Computed values

At the PBE+D3(BJ) level, Mo4SSe5Te2 (Pm) shows an E_f of -0.59 eV atom⁻¹.

At the DFT (PBEsol) level, LiBiWO6 (Imma) shows an E_f of -1.58 eV atom⁻¹.

At the DFT (PBEsol) level, Na6S5O (P3) shows an E_f of -0.89 eV atom⁻¹.

At the r2SCAN meta-GGA level, Ni4AgCuSb2 (Pm) (remark: doubtful: it includes the strain energy of another functional's geometry) shows an E_f of 0.05 eV atom⁻¹.

According to r2SCAN+D3(BJ), LiAgAuSn (F-43m) has an E_f of -0.28 eV atom⁻¹.

At the SevenNet-0 (machine-learned potential) level, ordered Zr0.75Ti0.25O2 (Amm2) shows an E_f of -3.21 eV atom⁻¹.

At the BLYP level, MoSeTe (Imm2) (Imm2 order with 65% unlike pairs) (remark: doubtful: it includes the strain energy of another functional's geometry) shows an E_f of -0.36 eV atom⁻¹.

At the MACE-MPA-0 (machine-learned potential) level, Mg3Zn5O8 (Pm) shows an E_f of -2.02 eV atom⁻¹.

According to DFT (PBEsol), MoCd6 (Fm-3m) has an E_f of 0.15 eV atom⁻¹.

At the PET-OMat-S (machine-learned potential) level, Ag4AuNiSn2 (P-4m2) shows an E_f of -0.01 eV atom⁻¹.

According to SCAN, VTiCN (R3m) (remark: doubtful: it includes the strain energy of another functional's geometry) has an E_f of -1.22 eV atom⁻¹.

According to r2SCAN+rVV10, Sn4SSe2Te (Pm) has an E_f of -0.43 eV atom⁻¹.

According to DFT (PBEsol), Mn2PdCdSb2 (Pm) (remark: doubtful: the cells may differ in a second way, such as a distortion that only some of them made, so their differences needn't come from the stated change) has an E_f of 0.04 eV atom⁻¹.

According to DFT (PBEsol), ordered In0.625Ga0.375Se (C2) has an E_f of -0.40 eV atom⁻¹.

According to DFT (PBE), pyrochlore lutetium hafnate (Fd-3m) (remark: doubtful: it includes the strain energy of another functional's geometry) has an E_f of -3.39 eV atom⁻¹.

At the PET-MAD-S 1.6 (machine-learned potential) level, Pb2SSe (Fd-3m) shows an E_f of -0.69 eV atom⁻¹.

According to DFT (PBEsol), KCuPbN2 (P-4m2) (remark: doubtful: it includes the strain energy of another functional's geometry) has an E_f of 0.70 eV atom⁻¹.

According to SevenNet-l3i5 (machine-learned potential), Li2AuAgZn2 (P-6m2) has an E_f of -0.31 eV atom⁻¹.

According to DFT (PBE), MgSb2TiS6 (R3) has an E_f of -0.87 eV atom⁻¹.

According to DFT (PBE), KLaV2O6 (P4/mmm) has an E_f of -2.63 eV atom⁻¹.

At the MACE-MPA-0 (machine-learned potential) level, CaLaSn2O6 (R32) shows an E_f of -2.42 eV atom⁻¹.

According to DFT (PBE), GeS2O6 (P21/c) has an E_f of -1.22 eV atom⁻¹.

At the vdW-DF-C09 level, In4Ga2PSb5 (P3m1) shows an E_f of -0.05 eV atom⁻¹.

At the rVV10 level, ordered Hf0.375Ti0.625Si (Pm) (remark: doubtful: it includes the strain energy of another functional's geometry) shows an E_f of -0.66 eV atom⁻¹.

At the DFT (PBE) level, ordered HfSi0.5Ge0.5 (Pmmm) shows an E_f of -0.45 eV atom⁻¹.

According to DFT (PBE), HfMoN2 (P-6m2) (remark: doubtful: it includes the strain energy of another functional's geometry) has an E_f of -0.87 eV atom⁻¹.

According to DFT (PBE), GaB2N2P (Imm2) (remark: doubtful: it includes the strain energy of another functional's geometry) has an E_f of -0.69 eV atom⁻¹.

According to DFT (PBEsol), NbTaW2 (Cmm2) has an E_f of -0.04 eV atom⁻¹.

According to MACE-MPA-0 (machine-learned potential), PbRu2ZrO6 (P4/mmm) has an E_f of -1.28 eV atom⁻¹.

According to PET-OMat-S (machine-learned potential), Mo3Ti (Pm-3n) has an E_f of 0.01 eV atom⁻¹.

According to DFT (PBE), AuZn2InSe4 (I-42m) has an E_f of -0.49 eV atom⁻¹.

According to TPSS, Pb2ZrSnO6 (Pmm2) (remark: doubtful: it includes the strain energy of another functional's geometry) has an E_f of -2.01 eV atom⁻¹.